Computed values

Tl2ZrCl4IBr (space group Cm, no. 8), (001) in-plane biaxial strain of +3% by DFT (r2SCAN) -> total energy per atom referenced to zero strain 4.115 meV/atom, mean in-plane stress σ∥ (positive = tensile) 0.633 GPa
TlGeSbBr6 (space group P312, no. 149) by hybrid DFT (HSE06) -> calculated direct band gap 2.800 eV